a-InGaZnO$_{4}$ (cooling rate 3 K/ps), In atom (neighbours O at 2.10, 2.12, 2.16, 2.23, 2.24 and 2.41 Å; nearest metal Zn at 2.95 Å; 4.71 Å from the defect) at an O vacancy (charge +1; the missing O was bonded to 1 Ga and 3 Zn; nearest metals Ga at 1.8 Å, Zn at 2.1 Å, Zn at 2.9 Å, Zn at 3.1 Å and Ga at 3.3 Å) by HSE06 on r²SCAN geometries (remark: a learned potential made the glass; it may ionize in a larger cell; this form is never the stable one in HSE06) → spin-up minus spin-down s-electron count in the atomic PAW sphere 0.002 electrons, p-projected spin density integrated over the atomic PAW sphere 0.001 electrons, d-orbital spin population in the atom's PAW sphere 0.000 electrons